Computed values

Calculations on tetragonal Ni2UAs2 in P4/nmm with r2SCAN meta-GGA yield a mass per unit volume of 10.4 g cm⁻³.
With r2SCAN meta-GGA, we obtain for orthorhombic GaLa2Si3 in Pmm2 a mass per unit volume of 5.41 g cm⁻³.